isolated Na adatom on Pt(111) / r²SCAN+rVV10 (remark: the program warned about an electronic state) / distance to the closest Pt atom at the energetically most favorable site: 2.92 Å / vertical distance above the outermost atom of the clean surface, at the minimum-energy site: 2.44 Å / Bader charge at the preferred adsorption site: 0.88 e / magnitude of the adatom's Hirshfeld magnetic moment (spin only) at the lowest-energy site: 0.00 μ_B / energy in the hcp hollow less that in the fcc hollow: -0.007 eV